Simulation summary

Crystal  Symmetry  Theory  Remark  Alloy formation enthalpy from the I4/mmm parent compounds ZrVGe and ZrCrGe [meV/atom]
Zr4V3CrGe4  No. 12  SevenNet-0 (machine-learned potential)  doubtful: the cell and its end members may not have kept one structure  -7.322
Zr2VCrGe2  No. 71  DFT-PBEsol  doubtful: the cell and its end members may not have kept one structure  -15.54